Crystal & Symmetry & System & Theory & Remark & Result \\
\hline
TaGeSb & P4/nmm, no. 129 & (100) slab, 9.3 Å thick film & r2SCAN+SOC & - & density of states within about 0.2 eV of the Fermi level 0.528 states/eV per atom \\
Pd4In3Al & P4/mmm & - & HSE06 & doubtful: it includes the strain energy of another functional's geometry & energy of formation -0.80 eV per atom \\